Calculated properties

| Compound | Space group | System | Method | Result |
|---|---|---|---|---|
| orthorhombic perovskite neodymium scandate | - | - | r2SCAN | r2SCAN Boltzmann-transport lattice thermal conductivity κl along the best-conducting direction at 300 K 5.58 W/m-K |
| Ba4In2Te2Se5 | Imm2 | temperature: 300 | r2SCAN | r2SCAN Boltzmann-transport lattice thermal conductivity κl along the best-conducting direction at 300 K 1.46 W/m-K; κL (avg., isotopically pure, 300 K, r2SCAN-BTE) 0.94 W/m-K; Γ_4ph/Γ_total of heat-carrying phonons at 300 K (r2SCAN, BTE) 10.6 %; mean free path above which phonons carry half of the heat at 300 K (Boltzmann transport, r²SCAN) 20.8 nm; r2SCAN-BTE κl ∥ a at 300 K 1.46 W/m-K; BTE-calculated b-direction phonon thermal conductivity κph at 300 K in r2SCAN 0.68 W/m-K |
| CaMgZnAs2 | P3m1 | temperature: 300 | r2SCAN | r2SCAN Boltzmann-transport lattice thermal conductivity κl along the best-conducting direction at 300 K 4.85 W/m-K; κL (avg., isotopically pure, 300 K, r2SCAN-BTE) 4.41 W/m-K; Γ_4ph/Γ_total of heat-carrying phonons at 300 K (r2SCAN, BTE) 9.8 %; mean free path above which phonons carry half of the heat at 300 K (Boltzmann transport, r²SCAN) 20.1 nm; r2SCAN-BTE κl ∥ a at 300 K 4.85 W/m-K; BTE-calculated b-direction phonon thermal conductivity κph at 300 K in r2SCAN 4.85 W/m-K |
| BiZrO4 | P-1 | - | r2SCAN | r2SCAN Boltzmann-transport lattice thermal conductivity κl along the best-conducting direction at 300 K 2.51 W/m-K |
| ZnSnSbP | Cc, #9 | - | r2SCAN | r2SCAN Boltzmann-transport lattice thermal conductivity κl along the best-conducting direction at 300 K 13.59 W/m-K; lattice thermal conductivity enhancement on isotopic purification at 300 K (r2SCAN) 5.44 % |
| MgBeSi₂P₄ | I4̄, #82 | - | r2SCAN+rVV10 | r2SCAN Boltzmann-transport lattice thermal conductivity κl along the best-conducting direction at 300 K 36.78 W/m-K |
| spinel zinc cobaltite | - | temperature: 300 | r2SCAN | r2SCAN Boltzmann-transport lattice thermal conductivity κl along the best-conducting direction at 300 K 57.78 W/m-K; κL (avg., isotopically pure, 300 K, r2SCAN-BTE) 60.06 W/m-K; Γ_4ph/Γ_total of heat-carrying phonons at 300 K (r2SCAN, BTE) 4.0 %; mean free path above which phonons carry half of the heat at 300 K (Boltzmann transport, r²SCAN) 211.5 nm; r2SCAN-BTE κl ∥ a at 300 K 57.78 W/m-K; BTE-calculated b-direction phonon thermal conductivity κph at 300 K in r2SCAN 57.78 W/m-K |
| Cu₂ZrTe₂Se | C2/m, #12 | - | r2SCAN | r2SCAN Boltzmann-transport lattice thermal conductivity κl along the best-conducting direction at 300 K 3.64 W/m-K |
| Cu₂ZrSe₃ | C2/m, #12 | - | r2SCAN | r2SCAN Boltzmann-transport lattice thermal conductivity κl along the best-conducting direction at 300 K 1.77 W/m-K |
| BaTm₂O₄ | Cmcm, #63 | - | r2SCAN | r2SCAN Boltzmann-transport lattice thermal conductivity κl along the best-conducting direction at 300 K 10.28 W/m-K |
| Ca₃MgTe₄ | R3̄m, #166 | temperature: 300 | r2SCAN | r2SCAN Boltzmann-transport lattice thermal conductivity κl along the best-conducting direction at 300 K 3.62 W/m-K; κL (avg., isotopically pure, 300 K, r2SCAN-BTE) 3.25 W/m-K; Γ_4ph/Γ_total of heat-carrying phonons at 300 K (r2SCAN, BTE) 11.9 %; mean free path above which phonons carry half of the heat at 300 K (Boltzmann transport, r²SCAN) 20.7 nm; r2SCAN-BTE κl ∥ a at 300 K 2.98 W/m-K; BTE-calculated b-direction phonon thermal conductivity κph at 300 K in r2SCAN 2.98 W/m-K |
| ordered Mg₀.₅Zn₀.₅SiAs₂ | I4̄, #82 | - | r2SCAN | r2SCAN Boltzmann-transport lattice thermal conductivity κl along the best-conducting direction at 300 K 16.41 W/m-K |